DFT results

| formula | space group | system | functional | remark | ω_max(Γ) [cm^-1] |
|---|---|---|---|---|---|
| Ag2AsS3 | Imm2 | - | r²SCAN | without LO-TO splitting | 354 |
| MoGe | P213 | - | GGA-PBEsol | without LO-TO splitting | 308 |
| ScCu4Cd | F-43m | +2.4% biaxial strain in the (110) plane, other dimensions held | PET-MAD-S 1.6 (machine-learned potential) | without LO-TO splitting | 279 |
| ordered AlP0.2As0.8 | Imm2 | - | GFN1-xTB (tight binding) | without LO-TO splitting | 414 |